Relaxed structures from a DFT study of Ca at the coincidence interface of Cu(111) with N-terminated TiN(111)

They can include metastable forms and reference structures, such as a clean host or a free molecule. Learned potentials proposed many of the starting structures, and made any amorphous part.

A periodic cell (CaCu83N36Ti27), relaxed in r2SCAN with the first 30 atoms held:
147
Lattice="7.5849 4.3791 0 -7.5849 4.3791 0 0 0 22.9093" pbc="T T T"
Ti -0.851 1.461 18.439
Ti -3.37 2.925 18.439
Ti 1.687 2.925 18.439
Ti -5.907 4.39 18.439
Ti -0.851 4.391 18.439
Ti 4.206 4.391 18.439
Ti -3.379 5.839 18.439
Ti 1.677 5.84 18.439
Ti -0.841 7.304 18.439
N -5.062 2.926 19.383
N -0.005 2.925 19.383
N 5.052 2.926 19.383
N -0.005 0.006 19.515
N -2.533 1.466 19.525
N 2.523 1.466 19.525
N -2.533 4.385 19.515
N 2.523 4.385 19.515
N -0.005 5.845 19.525
Cu -1.255 0.756 21.129
Cu -2.557 2.927 21.129
Cu 2.499 2.927 21.129
Cu -6.315 5.093 21.129
Cu -3.784 5.135 21.129
Cu -1.259 5.093 21.129
Cu 1.273 5.135 21.129
Cu 3.798 5.093 21.129
Cu -0.029 7.306 21.129
Cu -5.062 2.926 21.278
Cu -0.005 2.925 21.278
Cu 5.052 2.926 21.278
Cu -1.365 2.19 0.296
Cu 1.183 2.179 0.309
Cu 3.69 2.194 0.293
Cu -5.139 4.392 0.304
Cu -2.616 4.382 0.258
Cu -0.083 4.394 0.302
Cu 2.441 4.38 0.257
Cu 4.975 4.394 0.306
Cu 7.497 4.38 0.259
Cu -1.346 6.558 0.31
Cu 1.165 6.572 0.296
Cu 3.711 6.559 0.312
Cu -0.172 1.452 2.34
Cu -3.959 3.65 2.347
Cu 1.096 3.65 2.34
Cu 6.155 3.649 2.348
Cu -1.44 3.652 2.335
Cu 3.619 3.654 2.339
Cu -2.706 5.838 2.336
Cu 2.358 5.83 2.341
Cu 1.091 8.029 2.341
Cu 2.358 1.458 2.354
Cu -0.169 5.838 2.356
Cu 4.887 5.838 2.362
Cu 1.015 0.723 4.394
Cu -2.78 2.917 4.401
Cu -0.254 2.915 4.383
Cu 2.276 2.918 4.384
Cu 4.803 2.922 4.393
Cu -4.046 5.105 4.396
Cu -1.529 5.114 4.379
Cu 1.014 5.102 4.393
Cu 3.546 5.106 4.406
Cu 6.078 5.106 4.399
Cu -0.249 7.293 4.399
Cu 2.281 7.283 4.388
Cu -1.596 2.185 6.449
Cu 0.935 2.185 6.429
Cu 3.452 2.187 6.434
Cu -5.379 4.344 6.428
Cu -2.871 4.38 6.445
Cu -0.359 4.39 6.403
Cu 2.203 4.369 6.434
Cu 7.268 4.369 6.449
Cu 0.932 6.545 6.448
Cu -1.607 6.576 6.448
Cu 4.751 4.388 6.454
Cu 3.466 6.558 6.471
Cu 0.805 3.679 8.421
Cu 2.106 1.393 8.455
Cu -0.394 1.466 8.491
Cu -4.182 3.624 8.544
Cu -1.702 3.653 8.48
Cu 3.425 3.659 8.468
Cu 5.961 3.663 8.535
Cu -2.987 5.844 8.499
Cu -0.469 5.85 8.502
Cu 2.114 5.787 8.514
Cu 0.869 7.967 8.49
Cu 4.649 5.851 8.555
Cu 0.665 0.552 10.485
Cu -0.616 2.919 10.471
Cu 4.687 2.915 10.477
Cu -1.829 5.074 10.524
Cu 0.662 5.217 10.492
Cu 2.083 7.263 10.503
Cu -4.303 5.032 10.572
Cu 3.33 5.142 10.579
Cu 5.804 5.115 10.562
Cu -3.022 2.901 10.771
Ca 1.936 2.905 10.794
Cu -0.496 7.259 10.769
N -2.481 1.457 12.3
N 0.08 2.916 12.318
N -7.537 4.389 12.3
N -2.479 4.378 12.295
N 2.604 4.402 12.342
N -4.977 5.812 12.349
N 0.053 5.83 12.298
N -5.005 2.921 12.365
N -2.499 7.299 12.361
Ti -1.614 2.921 13.325
Ti 5.946 4.386 13.334
Ti -1.638 5.834 13.323
Ti 0.896 7.302 13.318
Ti 0.9 1.446 13.371
Ti 3.44 2.92 13.429
Ti -4.163 4.38 13.375
Ti 0.898 4.394 13.367
Ti 3.42 5.838 13.373
N -0.808 1.463 14.663
N -3.322 2.921 14.675
N 1.719 2.921 14.674
N -5.865 4.376 14.675
N -0.808 4.381 14.661
N 4.255 4.389 14.682
N -3.329 5.833 14.682
N 1.72 5.845 14.674
N -0.807 7.3 14.663
Ti -2.497 1.459 15.893
Ti -5.035 2.923 15.898
Ti 0.034 2.922 15.895
Ti -7.56 4.38 15.892
Ti -2.495 4.385 15.893
Ti 2.55 4.377 15.909
Ti -5.035 5.846 15.91
Ti 0.024 5.844 15.89
Ti -2.498 7.302 15.902
N 0.856 1.462 17.123
N -1.672 2.924 17.118
N 3.386 2.924 17.126
N -4.195 4.381 17.121
N 0.856 4.386 17.122
N 5.917 4.384 17.123
N -1.667 5.843 17.123
N 3.389 5.845 17.121
N 0.856 7.302 17.12

A periodic cell (CaCu83N36Ti27), relaxed in r2SCAN with the first 30 atoms held:
147
Lattice="7.5849 4.3791 0 -7.5849 4.3791 0 0 0 22.9093" pbc="T T T"
Ti -0.851 1.461 18.439
Ti -3.37 2.925 18.439
Ti 1.687 2.925 18.439
Ti -5.907 4.39 18.439
Ti -0.851 4.391 18.439
Ti 4.206 4.391 18.439
Ti -3.379 5.839 18.439
Ti 1.677 5.84 18.439
Ti -0.841 7.304 18.439
N -5.062 2.926 19.383
N -0.005 2.925 19.383
N 5.052 2.926 19.383
N -0.005 0.006 19.515
N -2.533 1.466 19.525
N 2.523 1.466 19.525
N -2.533 4.385 19.515
N 2.523 4.385 19.515
N -0.005 5.845 19.525
Cu -1.255 0.756 21.129
Cu -2.557 2.927 21.129
Cu 2.499 2.927 21.129
Cu -6.315 5.093 21.129
Cu -3.784 5.135 21.129
Cu -1.259 5.093 21.129
Cu 1.273 5.135 21.129
Cu 3.798 5.093 21.129
Cu -0.029 7.306 21.129
Cu -5.062 2.926 21.278
Cu -0.005 2.925 21.278
Cu 5.052 2.926 21.278
Cu -1.238 2.124 0.306
Cu 1.309 2.115 0.294
Cu -5.009 4.326 0.311
Cu -2.489 4.315 0.256
Cu 0.046 4.327 0.31
Cu 2.568 4.315 0.258
Cu 5.104 4.329 0.31
Cu -3.767 6.504 0.303
Cu -1.218 6.494 0.294
Cu 1.29 6.503 0.303
Cu 3.838 6.495 0.294
Cu 0.039 8.696 0.255
Cu 0.085 1.323 2.337
Cu -3.702 3.517 2.341
Cu -1.182 3.519 2.348
Cu 1.354 3.517 2.34
Cu 3.878 3.52 2.342
Cu -2.443 5.699 2.335
Cu 2.613 5.701 2.336
Cu -1.172 7.897 2.338
Cu 1.345 7.898 2.341
Cu -4.972 5.71 2.354
Cu 0.084 5.705 2.356
Cu 5.14 5.71 2.359
Cu -2.398 2.723 4.405
Cu 0.13 2.721 4.391
Cu 2.666 2.729 4.392
Cu -6.19 4.912 4.388
Cu -3.663 4.911 4.39
Cu -1.135 4.909 4.4
Cu 1.398 4.909 4.393
Cu 3.921 4.91 4.396
Cu 6.452 4.913 4.39
Cu -2.393 7.094 4.38
Cu 0.13 7.094 4.392
Cu 2.653 7.1 4.383
Cu 1.459 1.935 6.42
Cu -4.88 4.113 6.438
Cu -2.361 4.127 6.444
Cu 0.18 4.122 6.441
Cu 5.231 4.101 6.419
Cu -3.61 6.303 6.44
Cu 3.951 6.307 6.432
Cu 0.176 8.483 6.412
Cu -1.089 1.925 6.46
Cu 2.7 4.122 6.457
Cu -1.084 6.297 6.457
Cu 1.437 6.297 6.451
Cu 0.295 1.103 8.429
Cu -3.535 3.285 8.5
Cu 1.452 3.293 8.509
Cu 3.967 3.307 8.486
Cu -1.047 3.368 8.477
Cu -4.775 5.472 8.506
Cu 0.243 5.516 8.55
Cu 2.723 5.518 8.543
Cu 5.224 5.468 8.458
Cu -2.306 5.561 8.534
Cu -1.033 7.727 8.485
Cu 1.512 7.682 8.484
Cu 1.678 1.747 10.495
Cu 5.223 3.791 10.487
Cu -4.786 3.901 10.532
Cu 2.741 3.998 10.502
Cu -2.33 4.08 10.483
Cu 0.325 8.245 10.476
Cu 0.28 4.016 10.586
Cu -0.977 6.144 10.559
Cu 3.995 6.113 10.575
Ca -0.968 1.686 10.791
Cu -3.556 6.144 10.779
Cu 1.516 6.156 10.772
N -0.042 0.077 12.319
N -2.588 1.523 12.346
N 2.494 1.508 12.3
N -5.082 2.971 12.293
N -0.016 3.006 12.344
N 5.04 2.974 12.298
N -0.025 5.885 12.301
N -2.544 4.412 12.363
N 2.502 4.431 12.365
Ti 3.346 2.975 13.32
Ti -4.243 4.427 13.329
Ti -1.705 5.891 13.333
Ti 0.807 7.369 13.325
Ti 0.827 1.523 13.368
Ti -1.721 2.988 13.429
Ti 0.816 4.431 13.375
Ti 5.858 4.431 13.37
Ti 3.346 5.892 13.371
N -0.862 1.496 14.674
N -3.4 2.961 14.682
N 1.672 2.961 14.676
N -5.922 4.419 14.662
N -0.861 4.428 14.683
N 4.187 4.416 14.675
N -3.393 5.877 14.662
N 1.659 5.888 14.674
N -0.861 7.339 14.662
Ti -0.022 0.038 15.895
Ti -2.54 1.49 15.909
Ti 2.514 1.49 15.891
Ti -0.02 2.945 15.909
Ti 5.038 2.948 15.892
Ti -5.073 2.958 15.893
Ti -2.547 4.415 15.902
Ti 2.514 4.408 15.898
Ti -0.023 5.874 15.894
N 0.833 1.481 17.122
N -1.7 2.942 17.127
N 3.358 2.942 17.12
N -4.228 4.404 17.124
N 0.831 4.406 17.121
N 5.886 4.4 17.122
N -1.698 5.864 17.123
N 3.355 5.862 17.121
N 0.83 7.321 17.119

A periodic cell (Cu84N36Ti27), relaxed in r2SCAN with the first 30 atoms held:
147
Lattice="7.5849 4.3791 0 -7.5849 4.3791 0 0 0 22.9093" pbc="T T T"
Ti -0.851 1.461 18.439
Ti -3.37 2.925 18.439
Ti 1.687 2.925 18.439
Ti -5.907 4.39 18.439
Ti -0.851 4.391 18.439
Ti 4.206 4.391 18.439
Ti -3.379 5.839 18.439
Ti 1.677 5.84 18.439
Ti -0.841 7.304 18.439
N -5.062 2.926 19.383
N -0.005 2.925 19.383
N 5.052 2.926 19.383
N -0.005 0.006 19.515
N -2.533 1.466 19.525
N 2.523 1.466 19.525
N -2.533 4.385 19.515
N 2.523 4.385 19.515
N -0.005 5.845 19.525
Cu -1.255 0.756 21.129
Cu -2.557 2.927 21.129
Cu 2.499 2.927 21.129
Cu -6.315 5.093 21.129
Cu -3.784 5.135 21.129
Cu -1.259 5.093 21.129
Cu 1.273 5.135 21.129
Cu 3.798 5.093 21.129
Cu -0.029 7.306 21.129
Cu -5.062 2.926 21.278
Cu -0.005 2.925 21.278
Cu 5.052 2.926 21.278
Cu -0.006 0.005 0.27
Cu -1.283 2.195 0.316
Cu 1.264 2.184 0.316
Cu 3.774 2.195 0.316
Cu -5.056 4.396 0.316
Cu -2.534 4.385 0.27
Cu 0 4.396 0.315
Cu 2.522 4.385 0.27
Cu 5.057 4.396 0.316
Cu -1.264 6.564 0.316
Cu 1.245 6.574 0.316
Cu 3.793 6.564 0.316
Cu -2.534 1.466 2.382
Cu -0.007 1.461 2.367
Cu 2.522 1.466 2.382
Cu -6.33 3.658 2.367
Cu -3.794 3.656 2.366
Cu -1.273 3.658 2.367
Cu 1.263 3.656 2.366
Cu 3.783 3.658 2.367
Cu 6.319 3.656 2.366
Cu -2.535 5.84 2.367
Cu -0.006 5.845 2.382
Cu 2.521 5.84 2.367
Cu -1.267 0.736 4.434
Cu 1.259 0.736 4.434
Cu -5.061 2.926 4.427
Cu -2.533 2.927 4.434
Cu -0.005 2.926 4.427
Cu 2.524 2.927 4.434
Cu 5.052 2.926 4.427
Cu -3.796 5.115 4.434
Cu -1.27 5.116 4.434
Cu 1.261 5.115 4.434
Cu 3.787 5.116 4.434
Cu -0.004 7.306 4.434
Cu -0.003 0.007 6.49
Cu -3.794 2.196 6.494
Cu -1.27 2.196 6.494
Cu 1.263 2.196 6.494
Cu 3.787 2.196 6.494
Cu -5.059 4.39 6.493
Cu -2.531 4.386 6.49
Cu -0.002 4.39 6.494
Cu 2.526 4.386 6.49
Cu 5.054 4.39 6.494
Cu -1.266 6.575 6.494
Cu 1.259 6.575 6.494
Cu -2.531 1.467 8.595
Cu -0.008 1.476 8.553
Cu 2.525 1.467 8.595
Cu -3.801 3.647 8.552
Cu 1.256 3.647 8.552
Cu 6.312 3.647 8.552
Cu -6.312 3.656 8.552
Cu -1.255 3.656 8.552
Cu 3.801 3.656 8.552
Cu -0.003 5.846 8.595
Cu -2.536 5.855 8.553
Cu 2.521 5.855 8.553
Cu -0.002 0.007 10.502
Cu -2.53 4.386 10.502
Cu 2.526 4.386 10.502
Cu -1.28 2.215 10.653
Cu 1.252 2.176 10.652
Cu 3.777 2.215 10.652
Cu -5.036 4.389 10.651
Cu 0.02 4.388 10.651
Cu 5.077 4.388 10.651
Cu -1.276 6.556 10.652
Cu 1.249 6.595 10.653
Cu 3.78 6.556 10.652
N -2.529 1.464 12.26
N 2.527 1.464 12.26
N -5.058 2.924 12.251
N -0.001 2.924 12.251
N 5.056 2.924 12.25
N -0.001 5.844 12.26
N -0.001 0.005 12.394
N -2.53 4.384 12.394
N 2.527 4.384 12.394
Ti 0.844 1.471 13.338
Ti -1.684 2.92 13.337
Ti 3.373 2.92 13.337
Ti -4.221 4.385 13.337
Ti 0.835 4.385 13.337
Ti 5.892 4.385 13.338
Ti -1.684 5.85 13.338
Ti 3.373 5.85 13.338
Ti 0.845 7.299 13.337
N -0.846 1.465 14.659
N -3.373 2.924 14.66
N 1.684 2.924 14.66
N -5.902 4.385 14.659
N -0.845 4.385 14.659
N 4.212 4.385 14.659
N -3.374 5.844 14.659
N 1.682 5.844 14.659
N -0.845 7.303 14.66
Ti -0.003 0.006 15.888
Ti -2.531 1.465 15.888
Ti 2.525 1.465 15.888
Ti -5.06 2.924 15.888
Ti -0.003 2.925 15.888
Ti 5.053 2.924 15.888
Ti -2.531 4.385 15.888
Ti 2.525 4.385 15.888
Ti -0.003 5.844 15.888
N 0.84 1.466 17.116
N -1.689 2.924 17.116
N 3.368 2.924 17.116
N -4.218 4.385 17.116
N 0.838 4.385 17.116
N 5.895 4.385 17.116
N -1.688 5.845 17.116
N 3.369 5.845 17.116
N 0.839 7.303 17.116

A periodic cell (CaCu83N36Ti27), relaxed in r2SCAN with the first 30 atoms held:
147
Lattice="7.5849 4.3791 0 -7.5849 4.3791 0 0 0 22.9093" pbc="T T T"
Ti -0.851 1.461 18.439
Ti -3.37 2.925 18.439
Ti 1.687 2.925 18.439
Ti -5.907 4.39 18.439
Ti -0.851 4.391 18.439
Ti 4.206 4.391 18.439
Ti -3.379 5.839 18.439
Ti 1.677 5.84 18.439
Ti -0.841 7.304 18.439
N -5.062 2.926 19.383
N -0.005 2.925 19.383
N 5.052 2.926 19.383
N -0.005 0.006 19.515
N -2.533 1.466 19.525
N 2.523 1.466 19.525
N -2.533 4.385 19.515
N 2.523 4.385 19.515
N -0.005 5.845 19.525
Cu -1.255 0.756 21.129
Cu -2.557 2.927 21.129
Cu 2.499 2.927 21.129
Cu -6.315 5.093 21.129
Cu -3.784 5.135 21.129
Cu -1.259 5.093 21.129
Cu 1.273 5.135 21.129
Cu 3.798 5.093 21.129
Cu -0.029 7.306 21.129
Cu -5.062 2.926 21.278
Cu -0.005 2.925 21.278
Cu 5.052 2.926 21.278
Cu -0.001 0.007 0.254
Cu -1.283 2.197 0.304
Cu 1.265 2.185 0.3
Cu 3.776 2.196 0.3
Cu -5.054 4.395 0.299
Cu -2.535 4.386 0.254
Cu 0 4.397 0.304
Cu 2.524 4.382 0.254
Cu 5.061 4.398 0.303
Cu -1.261 6.565 0.303
Cu 1.247 6.572 0.304
Cu 3.794 6.562 0.304
Cu -0.007 1.466 2.337
Cu 2.525 1.467 2.341
Cu -6.324 3.655 2.337
Cu -3.793 3.654 2.337
Cu -1.285 3.668 2.335
Cu 1.261 3.658 2.337
Cu 3.792 3.659 2.337
Cu 6.337 3.666 2.334
Cu -2.53 5.846 2.338
Cu 2.524 5.824 2.335
Cu -2.532 1.467 2.366
Cu -0.004 5.846 2.365
Cu -1.253 0.749 4.413
Cu 1.262 0.738 4.372
Cu -2.542 2.933 4.412
Cu 2.529 2.93 4.372
Cu -0.038 2.951 4.358
Cu 5.096 2.951 4.358
Cu -3.791 5.116 4.372
Cu -1.276 5.127 4.412
Cu 1.262 5.104 4.412
Cu 3.795 5.104 4.413
Cu 0.015 7.313 4.412
Cu 2.529 7.263 4.358
Cu 1.193 2.24 6.346
Cu 3.868 2.242 6.348
Cu -5.056 4.307 6.346
Cu 0.031 0.027 6.477
Cu -1.29 2.217 6.469
Cu -2.558 4.406 6.477
Cu -0.025 4.402 6.466
Cu 2.53 4.353 6.477
Cu 5.087 4.404 6.468
Cu 1.267 6.547 6.466
Cu 3.791 6.548 6.469
Cu -1.236 6.596 6.465
Cu -0.119 1.453 8.544
Ca 2.529 1.469 8.525
Cu -3.72 3.565 8.543
Cu -1.263 3.665 8.546
Cu 6.326 3.656 8.547
Cu 1.221 3.759 8.538
Cu 3.841 3.769 8.544
Cu -2.417 5.837 8.539
Cu 2.524 5.845 8.546
Cu 1.199 7.948 8.539
Cu -2.528 1.47 8.585
Cu 0.001 5.848 8.58
Cu 0.033 2.907 10.495
Cu 5.02 2.908 10.496
Cu -5.057 2.967 10.495
Cu -1.256 5.128 10.65
Cu 1.249 5.12 10.649
Cu 0.003 7.293 10.649
Cu -2.483 2.917 10.652
Cu 6.284 5.082 10.652
Cu 3.778 5.164 10.652
Cu 1.21 0.722 10.768
Cu 2.538 2.979 10.77
Cu -3.756 5.08 10.771
N -2.53 1.465 12.275
N 2.527 1.465 12.274
N -2.52 4.374 12.29
N 2.531 4.399 12.291
N 7.569 4.382 12.29
N -0.002 5.844 12.268
N -5.056 2.929 12.4
N 0 2.921 12.4
N 5.051 2.925 12.4
Ti -1.691 2.925 13.347
Ti 0.841 4.389 13.343
Ti 5.899 4.39 13.347
Ti -1.686 5.844 13.344
Ti 3.371 5.843 13.347
Ti 0.839 7.304 13.343
Ti 0.841 1.464 13.379
Ti 3.367 2.928 13.38
Ti -4.213 4.388 13.381
N -0.848 1.464 14.674
N -3.371 2.924 14.675
N 1.683 2.927 14.673
N -5.904 4.384 14.672
N -0.846 4.387 14.671
N 4.211 4.388 14.674
N -3.372 5.844 14.672
N 1.68 5.844 14.67
N -0.844 7.303 14.671
Ti -0.001 0.004 15.898
Ti -2.532 1.465 15.894
Ti 2.525 1.466 15.902
Ti -5.062 2.928 15.897
Ti 0.001 2.925 15.897
Ti 5.052 2.921 15.897
Ti -2.531 4.388 15.898
Ti 2.522 4.384 15.898
Ti -0.003 5.844 15.895
N 0.839 1.464 17.123
N -1.691 2.925 17.12
N 3.366 2.926 17.123
N -4.216 4.386 17.123
N 0.838 4.388 17.122
N 5.896 4.388 17.121
N -1.686 5.844 17.122
N 3.369 5.844 17.121
N 0.837 7.303 17.122

A slab (CaCu84N36Ti27), relaxed in r2SCAN with the first 30 atoms held:
148
Lattice="7.5849 4.3791 0 -7.5849 4.3791 0 0 0 34.14" pbc="T T F"
Ti -0.851 1.46 12.562
Ti -3.37 2.925 12.562
Ti 1.687 2.925 12.562
Ti -5.908 4.39 12.562
Ti -0.851 4.39 12.562
Ti 4.206 4.39 12.562
Ti -3.38 5.839 12.562
Ti 1.677 5.839 12.562
Ti -0.842 7.304 12.562
N -5.062 2.925 13.506
N -0.005 2.925 13.506
N 5.052 2.925 13.506
N -0.005 0.006 13.638
N -2.534 1.465 13.649
N 2.523 1.465 13.649
N -2.534 4.385 13.638
N 2.523 4.385 13.638
N -0.005 5.844 13.649
Cu -1.256 0.756 15.253
Cu -2.558 2.927 15.253
Cu 2.499 2.927 15.253
Cu -6.316 5.093 15.253
Cu -3.784 5.134 15.253
Cu -1.259 5.093 15.253
Cu 1.273 5.135 15.253
Cu 3.798 5.093 15.253
Cu -0.029 7.306 15.253
Cu -5.062 2.925 15.401
Cu -0.005 2.925 15.401
Cu 5.052 2.925 15.401
Ca 1.681 2.925 4.896
N 0.008 0.026 6.502
N -2.535 1.467 6.473
N 2.497 1.511 6.466
N -5.059 2.925 6.473
N 0.049 2.925 6.466
N 5.027 2.925 6.502
N 2.497 4.338 6.465
N -2.535 4.382 6.473
N 0.007 5.823 6.502
Ti -1.694 2.924 7.311
Ti -4.217 4.381 7.312
Ti 5.894 4.385 7.331
Ti -1.691 5.843 7.331
Ti 3.368 5.847 7.311
Ti 0.839 7.304 7.331
Ti 0.821 1.435 7.442
Ti 3.401 2.924 7.442
Ti 0.821 4.414 7.442
N -0.85 1.469 8.807
N -3.375 2.925 8.783
N 1.682 2.925 8.848
N -5.9 4.387 8.807
N -0.849 4.38 8.807
N 4.205 4.389 8.807
N -3.38 5.84 8.807
N 1.685 5.842 8.807
N -0.847 7.304 8.813
Ti -2.532 1.463 9.995
Ti 2.525 1.463 10.025
Ti -5.063 2.924 9.996
Ti -0.006 2.924 10.025
Ti 5.062 2.924 10.014
Ti -2.532 4.386 9.995
Ti 2.524 4.386 10.024
Ti 7.575 4.375 10.014
Ti -0.01 5.852 10.014
N 0.837 1.463 11.241
N -1.693 2.924 11.234
N 3.369 2.924 11.241
N -4.217 4.38 11.234
N 0.837 4.386 11.241
N 5.893 4.386 11.237
N -1.691 5.842 11.237
N 3.369 5.847 11.234
N 0.841 7.303 11.237
Cu -0.005 0.008 17.307
Cu -2.533 4.387 17.307
Cu 2.524 4.387 17.307
Cu -1.281 2.198 17.353
Cu 1.265 2.186 17.353
Cu 3.775 2.198 17.353
Cu -5.054 4.398 17.353
Cu 0.003 4.398 17.353
Cu 5.059 4.398 17.353
Cu -1.263 6.565 17.353
Cu 1.247 6.577 17.353
Cu 3.793 6.565 17.353
Cu -2.533 1.47 19.422
Cu -0.006 1.465 19.407
Cu 2.523 1.469 19.422
Cu -6.329 3.662 19.407
Cu -3.792 3.66 19.407
Cu -1.272 3.662 19.407
Cu 1.264 3.66 19.407
Cu 3.785 3.662 19.407
Cu 6.321 3.66 19.407
Cu -2.535 5.844 19.408
Cu -0.005 5.849 19.422
Cu 2.522 5.844 19.408
Cu -1.266 0.742 21.479
Cu 1.26 0.742 21.479
Cu -5.059 2.932 21.47
Cu -2.531 2.933 21.478
Cu -0.003 2.932 21.47
Cu 2.526 2.933 21.478
Cu 5.054 2.932 21.47
Cu -3.795 5.121 21.479
Cu -1.268 5.121 21.479
Cu 1.262 5.121 21.479
Cu 3.788 5.121 21.479
Cu -0.003 7.312 21.479
Cu -0.003 0.013 23.543
Cu -3.796 2.204 23.541
Cu -1.266 2.204 23.541
Cu 1.261 2.204 23.541
Cu 3.79 2.204 23.541
Cu -5.059 4.392 23.541
Cu -2.531 4.393 23.543
Cu -0.003 4.392 23.541
Cu 2.525 4.393 23.543
Cu 5.054 4.392 23.541
Cu -1.268 6.583 23.541
Cu 1.262 6.583 23.541
Cu -2.528 1.476 25.6
Cu 0 1.476 25.601
Cu 2.528 1.476 25.6
Cu -6.321 3.666 25.601
Cu -3.793 3.665 25.601
Cu -1.264 3.666 25.601
Cu 1.264 3.666 25.601
Cu 3.792 3.666 25.601
Cu 6.321 3.665 25.601
Cu -2.528 5.855 25.601
Cu 0 5.855 25.6
Cu 2.528 5.855 25.601
Cu -1.266 0.746 27.642
Cu 1.263 0.746 27.642
Cu -5.058 2.935 27.642
Cu -2.53 2.935 27.642
Cu -0.001 2.935 27.642
Cu 2.527 2.935 27.642
Cu 5.055 2.935 27.642
Cu -3.794 5.125 27.642
Cu -1.266 5.125 27.642
Cu 1.262 5.125 27.642
Cu 3.791 5.125 27.642
Cu -0.002 7.314 27.642

A slab (CaCu84N36Ti27), relaxed in r2SCAN with the first 30 atoms held:
148
Lattice="7.5849 4.3791 0 -7.5849 4.3791 0 0 0 34.14" pbc="T T F"
Ti -0.851 1.46 12.562
Ti -3.37 2.925 12.562
Ti 1.687 2.925 12.562
Ti -5.908 4.39 12.562
Ti -0.851 4.39 12.562
Ti 4.206 4.39 12.562
Ti -3.38 5.839 12.562
Ti 1.677 5.839 12.562
Ti -0.842 7.304 12.562
N -5.062 2.925 13.506
N -0.005 2.925 13.506
N 5.052 2.925 13.506
N -0.005 0.006 13.638
N -2.534 1.465 13.649
N 2.523 1.465 13.649
N -2.534 4.385 13.638
N 2.523 4.385 13.638
N -0.005 5.844 13.649
Cu -1.256 0.756 15.253
Cu -2.558 2.927 15.253
Cu 2.499 2.927 15.253
Cu -6.316 5.093 15.253
Cu -3.784 5.134 15.253
Cu -1.259 5.093 15.253
Cu 1.273 5.135 15.253
Cu 3.798 5.093 15.253
Cu -0.029 7.306 15.253
Cu -5.062 2.925 15.401
Cu -0.005 2.925 15.401
Cu 5.052 2.925 15.401
Ca -4.219 4.385 4.877
N 0.003 0.005 6.468
N -2.537 1.472 6.468
N -0.009 2.919 6.476
N 5.047 2.918 6.469
N -5.026 2.986 6.486
N -2.603 4.385 6.486
N 2.53 4.384 6.476
N -5.027 5.784 6.486
N -0.009 5.85 6.476
Ti 0.834 1.464 7.322
Ti -1.689 2.921 7.322
Ti 3.368 2.928 7.322
Ti 0.838 4.384 7.32
Ti 5.895 4.384 7.315
Ti -1.689 5.848 7.322
Ti 3.369 5.84 7.321
Ti 0.833 7.304 7.321
Ti -4.219 4.383 7.645
N -0.848 1.465 8.799
N -3.37 2.916 8.829
N 1.684 2.921 8.804
N -5.915 4.386 8.829
N -0.853 4.386 8.805
N 4.207 4.386 8.799
N 1.682 5.848 8.804
N -3.372 5.852 8.829
N -0.846 7.303 8.798
Ti 0 0.004 9.997
Ti -2.535 1.468 9.997
Ti 2.514 1.482 10.042
Ti -0.002 2.928 9.992
Ti 5.05 2.92 9.999
Ti -2.514 4.385 10.042
Ti 2.518 4.384 9.991
Ti -0.002 5.839 9.991
Ti 2.514 7.287 10.041
N 0.831 1.466 11.239
N -1.686 2.918 11.239
N 3.369 2.932 11.239
N -4.219 4.384 11.246
N 0.838 4.384 11.23
N 5.894 4.384 11.233
N -1.685 5.85 11.239
N 3.369 5.837 11.239
N 0.832 7.302 11.239
Cu -0.005 0.005 17.307
Cu -2.533 4.385 17.307
Cu 2.524 4.385 17.307
Cu -1.281 2.196 17.353
Cu 1.265 2.184 17.354
Cu 3.775 2.196 17.353
Cu -5.054 4.396 17.353
Cu 0.002 4.396 17.353
Cu 5.059 4.396 17.353
Cu -1.263 6.563 17.354
Cu 1.247 6.575 17.353
Cu 3.793 6.564 17.354
Cu -2.534 1.466 19.422
Cu -0.007 1.461 19.408
Cu 2.523 1.466 19.422
Cu -6.329 3.658 19.407
Cu -3.793 3.656 19.407
Cu -1.273 3.658 19.407
Cu 1.264 3.657 19.407
Cu 3.784 3.658 19.407
Cu 6.32 3.656 19.407
Cu -2.535 5.84 19.408
Cu -0.005 5.845 19.422
Cu 2.522 5.84 19.408
Cu -1.267 0.736 21.479
Cu 1.259 0.736 21.479
Cu -5.06 2.926 21.47
Cu -2.532 2.927 21.479
Cu -0.003 2.926 21.47
Cu 2.525 2.927 21.479
Cu 5.053 2.926 21.47
Cu -3.795 5.115 21.479
Cu -1.269 5.115 21.479
Cu 1.261 5.115 21.479
Cu 3.788 5.115 21.479
Cu -0.003 7.306 21.479
Cu -0.004 0.006 23.543
Cu -3.797 2.196 23.542
Cu -1.267 2.197 23.542
Cu 1.26 2.196 23.542
Cu 3.789 2.196 23.542
Cu -5.06 4.385 23.542
Cu -2.532 4.385 23.543
Cu -0.004 4.385 23.542
Cu 2.524 4.385 23.543
Cu 5.053 4.385 23.542
Cu -1.269 6.575 23.542
Cu 1.261 6.576 23.541
Cu -2.529 1.468 25.601
Cu -0.001 1.467 25.602
Cu 2.527 1.468 25.601
Cu -6.322 3.657 25.602
Cu -3.794 3.657 25.602
Cu -1.265 3.657 25.602
Cu 1.263 3.657 25.602
Cu 3.791 3.657 25.602
Cu 6.319 3.657 25.602
Cu -2.529 5.847 25.602
Cu -0.001 5.847 25.601
Cu 2.527 5.847 25.602
Cu -1.267 0.737 27.642
Cu 1.261 0.737 27.642
Cu -5.059 2.926 27.643
Cu -2.531 2.926 27.643
Cu -0.003 2.926 27.643
Cu 2.525 2.926 27.643
Cu 5.054 2.926 27.643
Cu -3.795 5.116 27.642
Cu -1.267 5.116 27.642
Cu 1.261 5.116 27.642
Cu 3.79 5.116 27.642
Cu -0.003 7.306 27.643
